| crystal | symmetry | method | remark | enthalpy of mixing ΔH_mix from the R-3 end members Ca3GeN3 and Ca3SiN3 [meV atom⁻¹] |
|---|---|---|---|---|
| Ca6SiGeN6 | R3 | hybrid DFT (HSE06) | doubtful: it includes the strain energy of another functional's geometry | -6.121 |